Calculations on Ga on Zn's site next to a vacancy of Zn in wurtzite ZnO (space group P63mc) (net spin 2 μB at charge +1 and 1 μB at charge 0) with HISS (remark: such values missed their lab check) yield a vertical emission energy for radiative electron capture at charge state +1 of 1.41 eV, an E_opt (vertical), electron photoionization to the conduction band from charge 0 of 3.41 eV and an optical ionization energy (vertical) for hole detrapping from charge +1 of 2.05 eV.
With BEEF-vdW on rescaled rev-vdW-DF2 geometries, we obtain for S substituting for one Mo atom at a depth of 1.7 Å in Si-terminated hexagonal MoSi2(10-11) (S relaxes off the site) (remark: the same calculation in rev-vdW-DF2 missed its lab check on pure metals; metastable, as the impurity lies lower away from the site) a substitution energy of S for Mo (S referenced to gas-phase H2S minus H2, Mo to solid Mo) of 1.51 eV and an energy of the impurity at this site relative to the same kind of site 4.6 Å deep (negative means more stable here) of -2.71 eV.
Calculations on an H atom (neighbours Zn at 1.68 Å (which has 3 O), In at 1.95 Å (4 O); nearest O at 2.85 and 2.93 Å) at an O vacancy holding two H (charge +2; as one H on metal and a hydroxyl; the missing O was bonded to 2 In and 2 Zn; nearest metals Zn at 1.9 Å, In at 2.4 Å, Zn at 2.7 Å, In at 2.7 Å and Zn at 3.1 Å) in amorphous In-Zn oxide (In:Zn = 1:2) with LAK on r2SCAN geometries (remark: such values missed their lab check, which had only other elements; a learned potential made the glass) yield a ²H NMR quadrupolar coupling parameter C_Q of 0.043 MHz and an EFG tensor asymmetry of 0.75.
Calculations on a free-standing 2.06 nm thick (0001) film of Pd2Al3 (space group P-3m1, No. 164) (20 atomic layers, both faces Al-terminated and cut 1.02 Å above the next Pd layer, 300 K, current along [11-20]) with PBEsol on rescaled r2SCAN geometries (remark: not checked against measurements) yield a width-normalized ballistic conductance of 14.0 G₀/nm, a Sharvin conductance per unit area of 0.525 ×10¹⁵ S/m², a ballistic conductance per unit area normalised by its bulk value of 0.941 and a relative conductivity σ/σ_bulk (constant-τ approximation, same τ for both) of 0.963.
With transition-state theory with Eckart tunneling on PBE0-D3(BJ)//ωB97X-D3(BJ), we obtain for the ligand redistribution TaH3Br2(g) + SiH4(g) → TaH4Br(g) + SiH3Br(g) (remark: not checked against measurements) a log₁₀ of the second-order rate constant (cm³ molecule⁻¹ s⁻¹) in the infinite-pressure limit at 100 °C of -25.8, a log₁₀ of the second-order rate constant (cm³ molecule⁻¹ s⁻¹) in the infinite-pressure limit at 200 °C of -22.1, a log₁₀ of the second-order rate constant (cm³ molecule⁻¹ s⁻¹) in the infinite-pressure limit at 300 °C of -19.9 and a log₁₀ of the second-order rate constant (cm³ molecule⁻¹ s⁻¹) in the infinite-pressure limit at 400 °C of -18.8.
Calculations on a Ga atom (bonded to 4 O; 3.12 Å from the defect) at an O vacancy (charge +2; the missing O was bonded to 1 Ga and 3 Zn; nearest metals Zn at 2.1 Å, Ga at 2.3 Å, Zn at 2.5 Å, Zn at 2.7 Å and Zn at 2.9 Å) in amorphous ternary oxide containing gallium and zinc in a mole ratio of 1 to 2 with HSE06 on r2SCAN geometries (remark: such values missed their lab check; a learned potential made the glass; includes a lasting rearrangement of the glass) yield a ⁷¹Ga QCC (C_Q) of 15.8 MHz.
With PBEsol on r2SCAN geometries, we obtain for an interstitial Be in fluorinated silica glass (SiOF) containing 7% F (mean over cells' lowest sites) (remark: not checked against measurements; the glass is a bond-switching model) an E(2+/0) - E_VBM of 2.59 eV.
Calculations on the band of the umbrella of CH3 bonded to C (one mode per cell) at the reacting site after the step Pt(MeCp)Me3 → Pt(MeCp)Me2* + Me* on bare Mo(110) (1.1 nm² cell) with PBEsol (remark: such values missed their lab check in r2SCAN+rVV10; other bonds also changed, which the equation doesn't show; the product may have lower forms) yield an ω_harm of 1324 cm-1.
With r2SCAN molecular dynamics, we obtain for the recoil ejection of O from the surface of rearranged form of fluorinated β-Ga2O3(010), with terminal F and bridging F (kick 25° from the outward normal at a random open azimuth to the O atom, which has 3 O-Ga bonds to the surface and lies 1.75 Å below the highest atom, 1.37 nm² cell at 0 K, one trajectory after a recoil of 10.05 eV) a F_restoring on O at t = 5.84 fs of 3.75 eV/Å, a F_restoring on O at t = 11.61 fs of 5.48 eV/Å, a F_restoring on O at t = 19.47 fs of 3.66 eV/Å, a F_restoring on O at t = 30.79 fs of 1.10 eV/Å, a F_restoring on O at t = 42.23 fs of 0.78 eV/Å and a F_restoring on O at t = 58.51 fs of 0.29 eV/Å.
Calculations on Fe adatom on free-standing O-doped 1H-WSe2 monolayer (one upper-face Se replaced by O) with HSE06+rVV10 on r2SCAN+rVV10 geometries (remark: the same calculation in r2SCAN+rVV10 missed its lab check) yield a binding strength at the deepest site, measured from the isolated atom (positive if bound) of 1.01 eV, a saddle-point energy for permeation relative to the free atom of 0.81 eV, a ΔE_min (ref. adatom on pristine sheet) of -0.66 eV and an energy at the top of the pass-through path measured from the adatom state on the pristine monolayer of 1.16 eV.
With ωB97M-V/C-PCM//B3LYP-D4, we obtain for the aqueous cleavage of the Si-O bond of Si(OSiH3)F2-OSiH3 (a cluster model of SiO2) by F⁻ (6 further explicit waters, etchant at 1 mol/L, associative path) (remark: this method missed its lab check; in ωB97M-V/SMD it lies below a neighboring minimum, so is no barrier from that side) a relative Gibbs energy of TS1 (Si-F formation, 25 °C, separated reactants taken as zero) of 18.0 kJ mol⁻¹.
Calculations on interstitial H in amorphous In-Ga-Sn-Zn oxide (In:Ga:Sn:Zn = 2:1:1:2) (mean over samples) with DD-PBE0 (remark: a learned potential made the glass; not checked against measurements; some of its traps are shallow in r2SCAN, and may ionise in a larger cell) yield an Ec − E(+1/-1), lowest-energy site for each charge state of -0.38 eV.
Calculations on Sb on Ti's site in TiTaN2 (space group I41/amd) (an ordered alloy) with r2SCAN (remark: not checked against measurements) yield a solution energy of Sb relative to bulk Sb and bulk Ti of 8.18 eV.
Calculations on the reaction Co(tmeda)Cl* → CoCl* + tmeda* on Co/Si-terminated CoSi(100) (tmeda: tetramethylethylenediamine) with harmonic transition-state theory on r2SCAN+rVV10//rev-vdW-DF2 (remark: the same calculation in rev-vdW-DF2 missed its lab check on barriers; the energy of spin polarization is rev-vdW-DF2's; the slab's lower magnetic state isn't used) yield a log10 of the forward rate constant in s⁻¹ at 200 °C of 5.5, a log10 of the forward rate constant in s⁻¹ at 300 °C of 7.0, a log10 of the forward rate constant in s⁻¹ at 400 °C of 8.0 and a log10 of the reverse reaction rate per site in s⁻¹ at unit coverages and 300 °C of 8.0.
Calculations on a C dangling bond (backed by three Si) near the interface of SiO2 on the polar faces of 4H-SiC (model 2) (0.8 Å into the 4H-SiC from interface 2, the C face, (000-1), of 4H-SiC against SiO2, total charge 0, reaction: C• + H2 → C-H + H) with r2SCAN + harmonic transition-state theory (remark: one path at one site in one model; only H's modes are counted; no tunnelling; the same calculation in HSE06 missed its lab check) yield a kr,H/kr,D at 125 °C of 2.3 and a kr,H/kr,D at 400 °C of 1.9.
Calculations on the gas-phase formation of SnClI3 and HCl from SnCl2I2 and HI by protonolysis with PW6B95-D3(BJ)//ωB97X-D3(BJ) yield a ΔHr(T = 298 K) of -24.2 kJ mol⁻¹.
With r2SCAN with a full core hole, we obtain for an O atom (neighbours Zn at 1.92 Å (which has 4 O), Zn at 1.94 Å (4 O), Zn at 1.97 Å (5 O), Zn at 1.98 Å (4 O)) in amorphous phase of In-Ga-Zn-O with 2:1:3 cation stoichiometry (defect-free, quenched sample 7, 1 eV broadening, energy scale calibrated to ZnO's measured peak) (remark: such values missed their lab check; a learned potential made the glass) an oxygen K-edge XAS onset (0.25 Mb cross-section threshold) of 532.07 eV, a center of gravity of the O K-edge absorption from 528 to 548 eV of 539.00 eV, an energy of the 1st of 3 peaks in the oxygen K-edge X-ray absorption spectrum of 534.1 eV, an energy of the 2nd of 3 peaks in the O K-edge XANES of 538.0 eV and a position of the 3rd of 3 oxygen K-edge X-ray absorption peaks of 539.7 eV.
Calculations on the reaction Ru(chd)(CO)3* → Ru(chd)(CO)2* + CO* on Al-terminated RuAl(100) precovered with 6.2 CH3 per nm² (1.61 nm² cell, chd: 1,3-cyclohexadiene) with harmonic transition-state theory on optB88-vdW//rev-vdW-DF2 (remark: the same calculation in rev-vdW-DF2 missed its lab check on clean surfaces' barriers; may be too fast, as any rise to the separated fragments isn't counted) yield a log10 of the forward rate constant in s⁻¹ at 200 °C of -8.8, a log10 of the forward rate constant in s⁻¹ at 300 °C of -5.5, a log10 of the forward rate constant in s⁻¹ at 400 °C of -3.2 and a common logarithm of the reaction probability per surface collision from the gas phase at 300 °C, layer blocking not included of -16.7.
Calculations on the reaction CoCp(CO)2* → Co(CO)2* + (Cp)* on Si-terminated CoSi2(111) precovered with 2.0 (Cp) per nm² (1.49 nm² cell) with optB88-vdW//rev-vdW-DF2 (remark: the same calculation in rev-vdW-DF2 missed its lab check on clean surfaces' barriers; the layer rearranges into a higher form than its reference, and a lower one may exist; the search may have missed a lower arrangement of the layer; DFT didn't follow the whole path) yield an activation barrier relative to the adsorbed reactant of 1.06 eV.
With G0W0@ωB97X-D3(BJ)//ωB97X-D3(BJ), we obtain for gaseous GeH3(SiH3) (name: (silyl)germane) an ionisation energy of occupied level 1, counted from the highest, degenerate levels grouped of 10.6 eV, an ionisation energy of occupied level 2, counted from the highest, degenerate levels grouped of 12.2 eV, an ionisation energy of occupied level 3, counted from the highest, degenerate levels grouped of 13.0 eV, an ionisation energy of occupied level 4, counted from the highest, degenerate levels grouped of 17.4 eV and an ionisation energy of occupied level 5, counted from the highest, degenerate levels grouped of 19.1 eV.
With RPBE//r2SCAN+rVV10, we obtain for the reaction O-H* + O-Ta(NtBu)(NEt2)2* → (O)2Ta(NtBu)(NEt2)* + HNEt2 (later ligand exchange; following O-H* + Ta(NtBu)(NEt2)3 → O-Ta(NtBu)(NEt2)2* + HNEt2; the grafted Ta is bonded to one O of the surface) on amorphous Ta2O5 surface with an OH density of 4.7 nm⁻² (1.27 nm² cell) (remark: not checked against measurements; may be largely strain; one patch of a glass that a learned potential made; other bonds change too; the starting surface has a lower form) a ΔE_rxn (separated products) of -0.77 eV, a pre-desorption reaction energy (to adsorbed products) of 0.35 eV and a desorption energy E_des (gaseous product) of -1.12 eV.
With r2SCAN on r2SCAN+rVV10 geometries, we obtain for a surface N atom (bonded to H and 3 Ti, and to Hf of the adsorbate; donating an H bond to Cl; 0.1 Å above the adsorbate-free surface's top heavy atom; one of 2 alike) beside intact adsorbed HfCl4 on TiN(111), with a full layer of NH in the places of the next N (coverage 1.08 per nm²) (remark: an idealized termination) a ground-state partial charge on N from Bader analysis of -1.61 e and a QTAIM charge of N in the presence of the core hole, including the hole's charge of -1.41 e.
Calculations on WF6 adsorbed on fluorinated monoclinic ZrO2(001), with 7.5 bridging F per nm² (coverage 0.93 per nm², intact) with HSE06-D3//r2SCAN+rVV10 (remark: not checked against measurements) yield an adsorption energy E_ads (negative = exothermic) of -1.23 eV.
With RPBE on r2SCAN geometries, we obtain for an Ta atom occupying an W site in amorphous W64B20N16 (mean over sites) (remark: not checked against measurements; a learned potential made the glass) an E_sub (vs. bulk Ta and bulk W) of -0.53 eV.
With transition-state theory on r2SCAN+rVV10, we obtain for the etch step (*Si)2GeCl2 → the surface without it + GeCl2(g) (GeCl2 leaving; once the site has reacted with 1 HCl) on chlorine-passivated Si0.5Ge0.5(100)-2×1 surface with a single Cl bonded to every dimer atom (at the Ge that starts bonded to Cl at 2.17, Cl at 2.19, Si at 2.41 and Si at 2.43 Å, whose 2.43 Å bond breaks, whose 2.41 Å bond breaks, 1.22 nm² cell) (remark: this method missed its lab check on barriers; includes the strain of a crowded layer; one random arrangement of the alloy; the products lie above the transition state) a log10 rate constant for passage through the transition state (s⁻¹, T = 25 °C) of -13.5, a log10 rate constant for passage through the transition state (s⁻¹, T = 250 °C) of -1.8 and a log10 rate constant for passage through the transition state (s⁻¹, T = 600 °C) of 4.4.
With HISS, we obtain for Al on Si's site near the interface of SiO2 on the polar faces of Al0.25Ga0.75N (1.9 Å into the amorphous SiO2 from interface 2, the N face, (000-1), of Al0.25Ga0.75N against SiO2, at a site bonded to 1 N + 3 O) (remark: one site in one model; includes a wider rearrangement of the stack; involves a charge at which the stack's own anions bond to each other; the same calculation in HSE06 missed its lab check) an effective correlation energy U_eff at charge state 0 of 0.59 eV.
With r2SCAN, we obtain for Al on La's site next to Hf on La's site in hexagonal La2O3 (space group P-3m1) (charge +1, C1 but nearly Cs symmetry, local vibrational mode: the 3rd highest of 5) a fraction of the mode's kinetic energy localized on the defect's Al atom of 0.42, a kinetic energy distribution (KED) fraction for the more strongly contributing of 2 O atoms located 1.81 Å from the defect Al of 0.27, a fractional contribution to the mode's kinetic energy from the smaller contributor of 2 oxygen atoms 1.81 Å from the defect's aluminum of 0.22 and a tilt of the defect Al atom's oscillation direction away from the c-axis of 89 °.
Calculations on a surface Co atom (bonded to 9 Co, and to W of the adsorbate; level with the adsorbate-free surface's top heavy atom; one of 2 alike) beside the adsorbed product of the step W(CO)5* → W(CO)4* + CO* (earlier: W(CO)6 dissociates at its bond to CO) on adsorbate-free Co (0001) facet (coverage 1.19 per nm²) with r2SCAN ΔSCF on r2SCAN+rVV10 geometries (remark: its lab check passed, but had no case like this; its calibration, in a metal, may not carry over; the product may have lower forms; about the mean of a spin-split line) yield a Co 2p3/2 core-level binding energy (CLBE, Fermi-level reference, aligned to one measured peak) of 778.46 eV.
Calculations on the Ga_Si defect near the interface of Si3N4 with the polar faces of GaN (5.6 Å into the amorphous Si3N4 from interface 1, the Ga face, (0001), of GaN against Si3N4, at a site bonded to 4 N) with r2SCAN (remark: one site in one model; includes a wider rearrangement of the stack; involves a charge at which the stack's own anions bond to each other; its depth differs with its charge; the same calculation in HSE06 missed its lab check) yield an effective correlation energy U_eff at charge state 0 of 0.10 eV.
With HSE06 on r2SCAN+rVV10 geometries, we obtain for Pca2₁ Hf0.5Zr0.5O2 with an uncompensated oxygen-vacancy concentration of 1.56% of the O sublattice ((001) film at +2% biaxial strain, one quasi-random Hf16Zr16O63 cell, lowest unconstrained path found for polarization reversal in 32 formula units) (remark: not checked against measurements; the path passes a structure below both polar states; the saddle is unconfirmed; a path that begins at a vacancy wasn't tried) a switching barrier Eb of 2.9 meV per formula unit.
With r2SCAN on HSE06 geometries, we obtain for oxygen-site fluorine complexed with a hydrogen interstitial defect in ferroelectric orthorhombic HfO2 (charge -1, spin 1/2, on the O site with 3 Hf at a mean 2.10 Å, about C1 symmetry, nucleus: Hf with 7 O at 2.03 to 2.26 Å, 5.88 Å from the atom with the most spin) (remark: this charge is never the stable one; the electron may be partly the host's own) a local spin population from Voronoi analysis of 0.010 electrons.
With HSE06 (relaxed in HSE06), we obtain for fluorine substituting for oxygen in amorphous indium gallium zinc oxide (In:Ga:Zn = 3:1:1) (remark: a learned potential made the glass; not checked against measurements; the sites that gave a value needn't be typical; some of the neutral vacancies are shallow in r2SCAN, and may ionise in a larger cell) a standard deviation over sites of the Fermi level, counted upwards from the conduction band minimum, at which the ion takes two electrons and parts into a neutral O vacancy and a distant ion (charge +1) of 0.30 eV.